Simulation summary

According to PBEsol, rhombohedral ordered GaP0.8As0.2 (R3m, #160) (uniaxial strain ε = -0.8% along [1-100]) has a volume of 20.5 Å³/atom.